Within r²SCAN on HSE06 geometries, the zinc-zinc pair (Zn_Sn–Zn_Sn) in cassiterite (tin dioxide) (charge -3, spin 1/2, about Cs symmetry, nucleus: Sn with 6 O at 2.02 to 2.09 Å, 4.84 Å from the atom with the most spin, mean of 2 alike) (remark: the isotropic part lacks core polarization) is found to have an isotropic ¹¹⁹Sn hyperfine coupling constant A_iso of 15.3 MHz and an A_dip(¹¹⁹Sn) (A∥ = A_iso + 2A_dip) of -0.79 MHz.
F on O's site next to Sn on Hf's site in monoclinic HfO2 (space group P21/c) (charge 0, spin 1/2, on the O site with 3 Hf at a mean 2.08 Å, about C1 symmetry, nucleus: Sn with 5 O at 2.05 to 2.32 Å and 1 F at 2.34 Å, part of the defect and with the most spin) was studied in PBEsol on HSE06 geometries (remark: this charge is never the stable one; the isotropic part lacks core polarization), where its isotropic ¹¹⁹Sn hyperfine coupling constant A_iso equals -22869 MHz and its A_dip(¹¹⁹Sn) (A∥ = A_iso + 2A_dip) equals -74.0 MHz.
Al on C's site next to Sn on C's site in C (space group Fd-3m) (charge 0, spin 1/2, about Cs symmetry, nucleus: Sn with 6 C at 1.95 to 2.42 Å and 1 Al at 2.32 Å, part of the defect, 2.13 Å from the atom with the most spin) was studied in r²SCAN on HSE06 geometries (remark: the isotropic part lacks core polarization), where its isotropic ¹¹⁹Sn hyperfine coupling constant A_iso equals -282 MHz and its A_dip(¹¹⁹Sn) (A∥ = A_iso + 2A_dip) equals -27.4 MHz.
The lithium-tin pair (Li_Ga–Sn_Ga) in α-gallium nitride (charge 0, spin 1/2, about C1 symmetry, nucleus: Sn with 4 N at 2.00 to 2.08 Å, part of the defect, 4.67 Å from the atom with the most spin) was studied in PBEsol on HSE06 geometries (remark: the isotropic part lacks core polarization), where its isotropic ¹¹⁹Sn hyperfine coupling constant A_iso equals 14.5 MHz and its A_dip(¹¹⁹Sn) (A∥ = A_iso + 2A_dip) equals -0.90 MHz.
The tin-tin pair (Sn_Si–Sn_Si) in quartz (silica) (space group No. 154) (charge -1, spin 1/2, about C1 symmetry, nucleus: Sn with 4 O at 1.93 to 1.97 Å, part of the defect, 1.97 Å from the atom with the most spin) was studied in DD-PBE0 on HSE06 geometries (remark: a lower, rearranged state exists; the isotropic part lacks core polarization), where its isotropic ¹¹⁹Sn hyperfine coupling constant A_iso equals -1912 MHz and its A_dip(¹¹⁹Sn) (A∥ = A_iso + 2A_dip) equals -70.8 MHz.